Calculated properties

When the (10-10) surface of Ba2MgAu6Al in R-3m (7.9 Å film) is calculated with HSE06, the calculated band gap E_g is 0.00 eV. We ran HSE12s on Hf₂ZrRhAu₂Al₃ in Amm2 and found that its density of states within about 0.4 eV of the Fermi energy is 0.403 states/eV per atom.